HSE06 predicts that oxygen-vacancy–sulfur complex near the amorphous SiO$_{2}$/amorphous InGaZnO$_{4}$ interface (model no. 2) (1.7 Å into the a-SiO$_{2}$ from interface 1) (remark: one site in one model; shallow levels aren't counted) has a stable charge state at the VBM of amorphous InGaZnO$_{4}$ of 2 e and a stable charge q with the Fermi energy at the amorphous InGaZnO$_{4}$ conduction-band edge of 0.00 e.

r²SCAN predicts that oxygen-vacancy–sulfur complex near the interface of an amorphous Al$_{2}$O$_{3}$ film on amorphous InGaZnO$_{4}$ (1.2 Å into the a-Al$_{2}$O$_{3}$ from interface 1) (remark: one site in one model; shallow levels aren't counted) has a stable charge state at the VBM of amorphous InGaZnO$_{4}$ of 2 e and a stable charge q with the Fermi energy at the amorphous InGaZnO$_{4}$ conduction-band edge of 0.00 e.